Computed values

a-HfO2 with a surface OH coverage of 6.7 per nm², inhibitor layer of dichlorodimethylsilane (bound by SiMe2Cl2 + H* → SiC2H6Cl* + HCl), surface cell area 1.19 nm² / r²SCAN+rVV10 (remark: this method missed its lab check on layers' densities and losses; one patch of a glass that a learned potential made) / reaction energy per additional molecule on increasing the coverage from 0 to 0.8 nm⁻² -0.65 eV